DFT results

Hf2Co17 [R-3m]
functional: DFT-r2SCAN
maximum magnetic moment on an individual atom: 1.91 Bohr magnetons
μ0M: 1.42 T
absolute spin polarisation at the Fermi level: 49 %
E(lowest non-FM order) − E(FM): 98 meV per magnetic atom

FeAl12 [Im-3]
functional: DFT-r2SCAN
maximum magnetic moment on an individual atom: 1.53 Bohr magnetons
μ0M: 0.00 T
absolute spin polarisation at the Fermi level: 0.00 %
E(lowest non-FM order) − E(FM): -46 meV per magnetic atom